Computed values

Q: What does HSE06 at r²SCAN's lattice give for the Se-O pair (Se_Si–O_i) in Si (charge +2, Cs symmetry, local vibrational mode: the highest of 2, an asymmetric Si-O-Si stretch)?
A: The vibrational wavenumber in the harmonic approximation using a cell with 64 sites and a single k point is 1148 1/cm.

Q: What does DFT (PBEsol) give for the band of the O-H stretch of OH bonded to Hf (the highest in wavenumber of 3 such; one mode per cell) at the reacting site before the step Hf-O-H* + SiCl4 → Hf-O-SiCl3* + HCl (earlier: HfCl4 binds at O-H and loses Cl as HCl, then H2O replaces the grafted group's Cl with OH, releasing HCl (three times)) on α-cristobalite SiO2(101) with 4.9 single silanols per nm² (1.6 nm² cell) (remark: such values missed their lab check in r2SCAN+rVV10)?
A: The harmonic normal-mode frequency is 3828 1/cm.

Q: What does r²SCAN+rVV10 give for a loss peak (mostly the N-H stretch of weakly hydrogen-bonded NH bonded to two Si) in the infrared difference spectrum (after less before, reacting groups only, field normal to the surface, 20 cm-1 line width) of the step N-H* + SiMe2(NMe2)2 → N-SiMe(NMe2)2* + CH4 on β-Si3N4(0001) with 6.0 NH2 and 6.0 NH per nm² (1.5 nm² cell) (remark: such values missed their lab check in r2SCAN+rVV10; the product may have lower forms)?
A: The harmonic normal-mode frequency is 3395 1/cm.

Q: What does HSE06 at r²SCAN's lattice give for the H-O pair (H_i–O_i) in monoclinic HfO2 (charge -1, C1 symmetry, local vibrational mode: the 2nd highest of 3, a bend or wag of H across its bond to O)?
A: The mode frequency (harmonic) is 1044 1/cm.